First-principles data

Within r2SCAN, quasi-harmonic to first order, HfGeO₄ (No. 88) is found to have a mean linear thermal expansion at 300 K by r2SCAN of 4.7 10⁻⁶/K, a mean linear thermal expansion from 300 to 1000 K by r2SCAN of 6.0 10⁻⁶/K, a mean Grüneisen parameter at 300 K by r2SCAN of 1.13 and a thermal pressure coefficient at 300 K by r2SCAN of 3.24 MPa/K.

Ba₃Ag₂S₄ (No. 12) was studied in a thermal average over PBEsol's bands (fitted to HSE06's), where its electrons' conductivity mass on HSE06's bands equals 0.362 mₑ.

Within r2SCAN+rVV10, ScAsTe (P4/nmm) is found to have an energy of formation of -1.12 eV/atom.

Within r²SCAN, Y₄ZnSi₃ (No. 25) is found to have a root-mean-square Fermi velocity of 3.53 10⁵ m/s, a plasma frequency along a of 3.75 eV, a plasma frequency along b of 1.92 eV and a plasma frequency along c of 1.69 eV.

Within r²SCAN, Sc₃GeN₂ (No. 194) is found to have a net moment of 0.00 μB/atom.

Within r2SCAN with spin-orbit coupling, K₂PdC₂ (No. 164) is found to have a spin splitting at the valence edge in r2SCAN of 0.000 meV, a linear coefficient of the valence edge's spin splitting in r2SCAN of 0.00 eV Å, a share of Rashba's pattern in the valence edge's spins in r2SCAN of 0.00 %, a spin splitting at the conduction edge in r2SCAN of 0.000 meV and a linear coefficient of the conduction edge's spin splitting in r2SCAN of 0.00 eV Å.

maricite-type AgMgVO₄ was studied in r²SCAN, where its net moment equals 0.00 μB/atom.

a (312)-oriented TiW₇ surface (No. 123) was studied in r²SCAN, where its work function equals 4.18 eV.

ordered Mg₀.₇₅Cd₀.₂₅Se (No. 215) was studied in derived from AMSET without the carriers' screening of phonons (r2SCAN's bands fitted to HSE06's, with spin-orbit coupling), and from the phonons' Boltzmann equation (r2SCAN+rVV10), where its peak figure of merit with holes at 600 K for the lattice scaled from 300 K equals 0.111.

Within HSE, Sn₃S₄ (No. 12) is found to have a calculated least direct gap of 0.74 eV.

ScTi3N4 (R-3m) (spin-orbit: if heavy) was studied in r²SCAN, where its logarithmic mean energy of the phonons that couple in r2SCAN, with any correction for spin-orbit coupling equals 34.4 meV, its London penetration depth without defects in r2SCAN, with any correction for spin-orbit coupling equals 45 nm, its coherence length without defects in r2SCAN, with any correction for spin-orbit coupling equals 84 nm, its spread of the superconducting gap over the Fermi surface in r2SCAN, with any correction for spin-orbit coupling equals 38 %, its product of λ and the phonons' mean square energy in r2SCAN, with any correction for spin-orbit coupling equals 1102 meV² and its depairing current density without defects equals 60 MA/cm².

Ta₂MnB₂ (No. 127) was studied in r²SCAN, where its largest atomic moment equals 1.36 μB, its magnetisation equals 0.00 T, its size of the spin polarisation at Fermi level equals 0.00 % and its lead of parallel spins over the best other order equals -27 meV per magnetic atom.

TiZn₄ (No. 74) was studied in r²SCAN, where its net moment equals 0.00 μB/atom.

Within HSE, MgCd2Se3 (Imm2) is found to have a calculated least direct gap of 2.17 eV.

Within G0W0 from r2SCAN, Y₄AlN₃ (No. 194) is found to have a lifetime of electrons at 2 eV by G0W0 of 5.1 fs, an inelastic mean free path of electrons at 2 eV by G0W0 of 1.9 nm and an inelastic mean free path of electrons at 5 eV by G0W0 of 0.7 nm.

a (201)-oriented Ti₂Nb₂C₃ surface (No. 12) was studied in r²SCAN, where its work function equals 3.40 eV.